r2SCAN gives HoMgNi2As2 (P-3m1, no. 164) a mass per unit volume of 7.91 g/cm^3, a formation energy with respect to competing phases of 62 meV atom⁻¹ and a DOS at EF of 0.49 per eV per atom.
r2SCAN predicts that Hf4Fe4Ge7 (I4/mmm) has a mass per unit volume of 10.43 g/cm^3, a formation energy with respect to competing phases of 10 meV atom⁻¹, a cohesive energy of 5.19 eV per atom and a DOS at EF of 0.43 per eV per atom.
r2SCAN predicts that Zr3SiO (Cmcm, no. 63) has a mass per unit volume of 6.40 g/cm^3, a formation energy with respect to competing phases of 18 meV atom⁻¹, a cohesive energy of 6.56 eV per atom and a DOS at EF of 0.32 per eV per atom.
r2SCAN predicts that La5Sb3 (P6_3/mcm, no. 193) has a mass per unit volume of 6.63 g/cm^3, a formation energy with respect to competing phases of 15 meV atom⁻¹, a cohesive energy of 4.59 eV per atom and a DOS at EF of 0.80 per eV per atom.
r2SCAN predicts that CsLi2(OH)3 (Cmcm, no. 63) has a mass per unit volume of 3.13 g/cm^3, a formation energy with respect to competing phases of 8 meV atom⁻¹ and a cohesive energy of 3.73 eV per atom.
r2SCAN predicts that Chevrel phase CaMo6S8 has a mass per unit volume of 5.16 g/cm^3, a formation energy with respect to competing phases of -17 meV atom⁻¹, a cohesive energy of 5.00 eV per atom and a DOS at EF of 0.68 per eV per atom.
r2SCAN gives Y2Ir2Ge (Immm) a mass per unit volume of 10.53 g/cm^3, a formation energy with respect to competing phases of 38 meV atom⁻¹, a cohesive energy of 6.19 eV per atom and a DOS at EF of 0.60 per eV per atom.
r2SCAN gives TiWB2 (Amm2, no. 38) a mass per unit volume of 10.28 g/cm^3, a formation energy with respect to competing phases of 12 meV atom⁻¹, a cohesive energy of 7.07 eV per atom and a DOS at EF of 0.18 per eV per atom.
When ThGeSe (P4/nmm) is measured, the density is 8.75 g/cm³ (experimental density). r2SCAN gives ThGeSe (I4/mmm, no. 139) a mass per unit volume of 8.76 g/cm^3, a formation energy with respect to competing phases of -97 meV atom⁻¹, a cohesive energy of 5.57 eV per atom and a DOS at EF of 0.16 per eV per atom.
r2SCAN gives Hf7N8 (P-1) a mass per unit volume of 12.39 g/cm^3, a formation energy with respect to competing phases of -5 meV atom⁻¹, a cohesive energy of 7.43 eV per atom and a DOS at EF of 0.20 per eV per atom.
r2SCAN predicts that RbSr(CO3)F (P-6m2) has a mass per unit volume of 3.60 g/cm^3, a formation energy with respect to competing phases of -9 meV atom⁻¹ and a cohesive energy of 5.40 eV per atom.
r2SCAN+rVV10 gives NH4Ni(HCO2)3 (P6_3, no. 173) a mass per unit volume of 1.92 g/cm^3 and a cohesive energy of 4.56 eV per atom.
Experimentally, TlInSe2 (I4/mcm) has a density of 7.18 g/cm³ (tetragonal, single crystal, 293 K). r2SCAN+rVV10 gives tetragonal TlInSe2 (I4/mcm, no. 140) a mass per unit volume of 7.09 g/cm^3, a formation energy with respect to competing phases of -51 meV atom⁻¹ and a cohesive energy of 3.25 eV per atom.
r2SCAN gives Fe3Sn4 (C2/m, no. 12) a mass per unit volume of 8.00 g/cm^3, a formation energy with respect to competing phases of 117 meV atom⁻¹, a cohesive energy of 3.75 eV per atom and a DOS at EF of 0.48 per eV per atom.
r2SCAN+rVV10 predicts that K2AuP (Cmcm, no. 63) has a mass per unit volume of 4.67 g/cm^3, a formation energy with respect to competing phases of -64 meV atom⁻¹ and a cohesive energy of 2.88 eV per atom.
PBEsol gives CaTi2O4 (Cmcm, no. 63) a mass per unit volume of 4.52 g/cm^3, a formation energy with respect to competing phases of 25 meV atom⁻¹ and a DOS at EF of 0.36 per eV per atom.
r2SCAN+rVV10 gives LiTcO4·3H2O (P6_3mc, no. 186) a mass per unit volume of 2.66 g/cm^3, a formation energy with respect to competing phases of -8 meV atom⁻¹ and a cohesive energy of 4.18 eV per atom.
r2SCAN predicts that GdCr2Ge2C (P4/mmm) has a mass per unit volume of 7.78 g/cm^3, a formation energy with respect to competing phases of 47 meV atom⁻¹, a cohesive energy of 4.77 eV per atom and a DOS at EF of 0.40 per eV per atom.
r2SCAN gives CePt3Si (P4mm, no. 99) a mass per unit volume of 13.64 g/cm^3, a formation energy with respect to competing phases of -59 meV atom⁻¹, a cohesive energy of 6.29 eV per atom and a DOS at EF of 0.83 per eV per atom.
In the lab, Ti5Si4 (tetragonal, P41212) shows a density of 4.25 g/cm³. r2SCAN gives Ti5Si4 (Pnma) a mass per unit volume of 4.30 g/cm^3, a formation energy with respect to competing phases of -17 meV atom⁻¹, a cohesive energy of 5.49 eV per atom and a DOS at EF of 0.52 per eV per atom.
r2SCAN predicts that Sc4TiNi5 (P4/mmm, no. 123) has a mass per unit volume of 5.71 g/cm^3, a formation energy with respect to competing phases of 21 meV atom⁻¹, a cohesive energy of 4.85 eV per atom and a DOS at EF of 0.78 per eV per atom.
r2SCAN gives FeCoB2 (Pmn21) a mass per unit volume of 7.23 g/cm^3, a formation energy with respect to competing phases of 34 meV atom⁻¹, a cohesive energy of 5.69 eV per atom and a DOS at EF of 0.46 per eV per atom.
r2SCAN gives Sr2Pt3O8 (R-3m) (no spin) a mass per unit volume of 7.93 g/cm^3 and a cohesive energy of 4.83 eV per atom.
r2SCAN predicts that ordered BeSe0.5S0.5 (R3m, no. 160) has a mass per unit volume of 3.39 g/cm^3, a formation energy with respect to competing phases of 19 meV atom⁻¹ and a cohesive energy of 4.33 eV per atom.
r2SCAN gives MnCoP2 (Pmc21) a mass per unit volume of 6.25 g/cm^3, a formation energy with respect to competing phases of 55 meV atom⁻¹, a cohesive energy of 4.21 eV per atom and a DOS at EF of 0.41 per eV per atom.
r2SCAN gives BaGdSb (P4/nmm, no. 129) a mass per unit volume of 6.32 g/cm^3, a formation energy with respect to competing phases of -3 meV atom⁻¹, a cohesive energy of 3.94 eV per atom and a DOS at EF of 0.43 per eV per atom.
r2SCAN gives LiCuIn2Se4 (I-4) a mass per unit volume of 5.05 g/cm^3, a formation energy with respect to competing phases of 4 meV atom⁻¹ and a cohesive energy of 3.35 eV per atom.
r2SCAN predicts that Fe9ZnGe2 (P-3m1) has a mass per unit volume of 8.21 g/cm^3, a formation energy with respect to competing phases of 73 meV atom⁻¹, a cohesive energy of 4.26 eV per atom and a DOS at EF of 0.86 per eV per atom.
r2SCAN predicts that PdSn (Pnma) has a mass per unit volume of 9.60 g/cm^3, a formation energy with respect to competing phases of -45 meV atom⁻¹, a cohesive energy of 4.19 eV per atom and a DOS at EF of 0.25 per eV per atom.
As measured, HgSe (F-43m) has a density of 8.239 g/cm³ (sphalerite, 298 K, X-ray density) and a cohesive energy of 344 kJ/mol, or 1.78 eV per atom (heats of formation). r2SCAN predicts that zinc blende HgSe has a mass per unit volume of 7.86 g/cm^3, a cohesive energy of 1.75 eV per atom and a DOS at EF of 0.008 per eV per atom.
r2SCAN gives TbAuGe (P63mc) a mass per unit volume of 11.32 g/cm^3, a formation energy with respect to competing phases of -101 meV atom⁻¹ and a DOS at EF of 0.13 per eV per atom.
r2SCAN+rVV10 predicts that Sr2PbO4 (Pbam, no. 55) has a mass per unit volume of 6.82 g/cm^3, a formation energy with respect to competing phases of -40 meV atom⁻¹ and a cohesive energy of 4.94 eV per atom.